Computed values

DFT-r2SCAN predicts that the neutral V_O defect in magnesium iridium oxide MgIr2O6 (space group P-31m, no. 162) (μ_O at the O-rich limit) has a defect formation energy of 2.71 eV.
r²SCAN+U gives the neutral v_V defect in O6Si2V (space group C2/c, no. 15) (μ_V at the V-rich limit) a defect formation energy of 8.97 eV.
DFT-r2SCAN predicts that the neutral V_O defect in barium thorium hafnium oxide Ba2ThHf6O16 (space group R-3, no. 148) (μ_O at the O-rich limit) has a defect formation energy of 6.50 eV.
DFT-r2SCAN predicts that a neutral Mg vacancy in MgBeSe2 (space group I-42d) (Mg-rich) has a defect formation energy of 5.15 eV.
DFT-r2SCAN predicts that the neutral V_N defect in hafnium indium nitride Hf3InN (space group Cmcm, no. 63) (μ_N at the N-rich limit) has a defect formation energy of 4.62 eV.
r²SCAN+rVV10 predicts that the neutral V_Ge defect in AsGe2Te4 (space group C2/m, no. 12) (μ_Ge at the Ge-rich limit) has a defect formation energy of 0.15 eV.
r²SCAN+rVV10 predicts that a neutral Zn vacancy in Zn2TeSe (space group I-42d) (Zn-rich) has a defect formation energy of 2.92 eV.
DFT-r2SCAN gives the neutral V_Si defect in Gd2O7Si2 (space group P2_1/c, no. 14) (μ_Si at the Si-rich limit) a defect formation energy of 12.00 eV.
DFT-r2SCAN predicts that a neutral Fe vacancy in Sc2MnFe3 (space group R-3m) (Fe-rich) has a defect formation energy of 2.12 eV.
r²SCAN+U predicts that the neutral V_Ti defect in BaFeKNa2O18Si4Ti3 (space group P1, no. 1) (μ_Ti at the Ti-rich limit) has a defect formation energy of 12.00 eV.
DFT-r2SCAN gives a neutral In vacancy in Nd6InSi2 (space group Immm) (In-rich) a defect formation energy of 2.44 eV.
DFT-r2SCAN predicts that the neutral V_O defect in lanthanum lutetium oxide LaLuO2 (space group R-3m, no. 166) (μ_O at the O-rich limit) has a defect formation energy of 6.70 eV.
DFT-r2SCAN predicts that the neutral V_O defect in defect pyrochlore O3PbTc (μ_O at the O-rich limit) has a defect formation energy of 4.33 eV.
DFT-r2SCAN gives the neutral V_Ta defect in hexagonal perovskite Ba5O15Ta4 (μ_Ta at the Ta-rich limit) a defect formation energy of 12.48 eV.
r²SCAN+rVV10 gives the neutral V_S defect in mercury beryllium sulfide Hg3BeS4 (space group I-42m, no. 121) (μ_S at the S-rich limit) a defect formation energy of 1.39 eV.
DFT-r2SCAN predicts that the neutral V_N defect in barium nitride Ba2N (space group R-3m, no. 166) (μ_N at the N-rich limit) has a defect formation energy of 2.31 eV.
DFT-r2SCAN gives a neutral Ni vacancy in FeNiPt6 (space group P4/mmm) (Ni-rich) a defect formation energy of 0.71 eV.
DFT-r2SCAN gives the neutral V_O defect in strontium ruthenium niobium oxide Sr2RuNbO6 (space group I4/m, no. 87) (μ_O at the O-rich limit) a defect formation energy of 4.78 eV.
r²SCAN+rVV10 predicts that a neutral Ti vacancy in PbTi2O6 (space group C2/m) (Ti-rich) has a defect formation energy of 13.65 eV.
DFT-r2SCAN predicts that the neutral V_O defect in bismuth molybdenum oxide Bi14Mo5O36 (space group C2, no. 5) (μ_O at the O-rich limit) has a defect formation energy of 3.37 eV.
DFT-r2SCAN predicts that a neutral Ni vacancy in MnCo2Ni8 (space group C2/m) (Ni-rich) has a defect formation energy of 1.61 eV.
r²SCAN+U gives the neutral V_O defect in potassium iron oxide KFeO2 (space group Immm, no. 71) (μ_O at the O-rich limit) a defect formation energy of 2.99 eV.
DFT-r2SCAN gives a neutral S vacancy in Cd4SiS6 (space group Cc) (S-rich) a defect formation energy of 2.47 eV.
DFT-r2SCAN predicts that a neutral O vacancy in Bi4O3(BO3)2 (space group P21/c) (O-rich) has a defect formation energy of 3.51 eV.